Simulation summary

| compound | symmetry | case | functional | remark | shortest B–Si bond length, q = -1 [Å] |
|---|---|---|---|---|---|
| ordered Ge0.25Si0.75 | P-4m2 | boron at an interstitial site, alloy with an ordered atomic arrangement | DD-RSH-CAM | this charge state isn't settled | 1.98 |